Computed values

DD-RSH-CAM run on 4H-SiC, Gd_C center, on the 2a site with 4 Si neighbours at a mean 1.89 Å (remark: a further charge may be stable; this method missed its lab check) finished: lowest stable defect charge state = -1 e